Computed values

| Formula | Symmetry | System | Theory | Remark | Calculated E$_{gap}$ [eV] | measured |
|---|---|---|---|---|---|---|
| GaAl2N2P | P3m1 | -2.25% uniaxial strain along [11-20] | r2SCAN | - | 0.0 | - |
| Ge2 Si1 Sn1 | No. 115 | (001)-plane biaxial strain: -2.25% | PBE0 | - | 1.2 | - |
| Ru2 Si1 | No. 225 | - | HSEsol | - | 0.0 | - |
| Ga1 Se3 Y1 | No. 156 | at the lattice parameters of YInSe$_3$ | PBE0 | - | 1.4 | - |
| HfTiC | Fmmm | on the lattice of HfMoC | PBEsol | - | 0.0 | - |
| BaSrCaFeSe6 | F-43m | - | vdW-DF-cx | - | 0.0 | - |
| Cd2 S3 Se1 Zn2 | No. 35 | uniaxial [010] strain of +2.4% | LDA | - | 1.0 | - |
| CaAgInSe3 | Cm | - | PBE0 | - | 1.9 | - |
| MnRh2Al3 | P4/mmm | +1.5% biaxial strain in the (001) plane, other dimensions held | HISS | doubtful: the cell isn't fully relaxed | 0.0 | - |
| Mg2 P2 Sr1 | No. 164 | - | HSE06 | - | 2.1 | - |
| As3 In4 P1 | No. 25 | - | HLE17 | doubtful: the gap is so narrow that the bands may be crossed or inverted | 0.1 | - |
| B4 Nb3 | No. 71 | +1.5% shear, axes [010] and [001] | HISS | - | 0.0 | unstrained B4 Nb3 (Immm): band gap = 0 eV (metallic, no gap) |
| Ru1 Ti1 | No. 62 | - | HSE06 | - | 0.0 | Ru1 Ti1 (B2, Pm-3m): band gap = 0 eV (a metal, no gap) |
| SrPdAl3 | I4mm | +3.38% shear strain between [001] and [110] | HSE06 | - | 0.0 | - |
| Cl1 S1 Sb1 | No. 156 | - | MVS | - | 1.6 | - |
| NiAuPb2 | P-3m1 | - | HSE06 | - | 0.0 | - |